DFT results

As1 Ga7 P6 (space group R3m, No. 160), neutral gallium on the phosphorus site (site 1 of 6), 42 atoms per supercell
functional: BEEF-vdW
calculated occupied-unoccupied gap: 0.000 eV